Crystal, Space group, Theory, Bulk modulus B [GPa]
Hf4BP3, Pm-3m, SevenNet-0 (machine-learned potential), 134